## Ti8GeSi7 (P-1, #2), F interstitial defect
DFT-r2SCAN results
Eb of one added F atom: 0.75 eV
relaxation volume of one F interstitial: 10.7 Å3
Δμ_tot of the cell upon incorporation of a single F atom: 0.00 μB